Calculated properties

compound & space group & functional & remark & E_form [eV per atom] \\
\hline
In₅PAsSb₃ & Imm2, No. 44 & PET-OMAD-S (machine-learned potential) & - & -0.10 \\
Ta₂WN₃ & P6̄2c, No. 190 & HSE06 & - & -0.81 \\
Ti2Ir & I4/mmm & PBEsol & - & -0.72 \\
AgCuSc₂Se₄ & I4̄2m, No. 121 & r²SCAN+D3(BJ)-ATM & - & -1.13 \\
Ti₃TaN & Pm3̄m, No. 221 & r²SCAN & - & -0.82 \\
HfAuIn & P4/nmm, No. 129 & PBEsol & - & -0.35 \\
Ag₂HgSe₄ & I4₁/a, No. 88 & optB88-vdW & doubtful: it includes the strain energy of another functional's geometry & 0.02 \\
BaPdH₂ & R3̄m, No. 166 & PET-OMat-S (machine-learned potential) & - & -0.49 \\
TiV₂Si₂ & P4/mbm, No. 127 & HSE06 & doubtful: it includes the strain energy of another functional's geometry & -0.73 \\
stannite Ag₂CoSnS₄ & - & PBEsol & not the ground state & -0.22 \\
CuZn₂Ga & Pmm2, No. 25 & HSE06 & - & -0.03 \\
AgBSnO₄ & I4̄, No. 82 & MS-PBEl & - & -1.36 \\